{"compound": "Mg2PbH6", "space_group": "P4/mmm", "method": "vdW-DF-C09", "remark": "without LO-TO splitting", "highest zone-center phonon frequency [cm⁻¹]": 1670}
{"compound": "BaSr2CaO4", "space_group": "Cmmm", "system": "-1.6% biaxial strain in the (001) plane", "method": "DFT (r2SCAN)", "remark": "without LO-TO splitting", "highest zone-center phonon frequency [cm⁻¹]": 445}
{"compound": "Ga2TeS", "space_group": "P63mc", "system": "+1.6% biaxial strain in the (0001) plane", "method": "HSE06+D3", "remark": "without LO-TO splitting", "highest zone-center phonon frequency [cm⁻¹]": 306}
{"compound": "Al2GaPAs2", "space_group": "I-4m2", "system": "+1% uniaxial strain along [001]", "method": "DFT (PBEsol)", "remark": "without LO-TO splitting", "highest zone-center phonon frequency [cm⁻¹]": 413}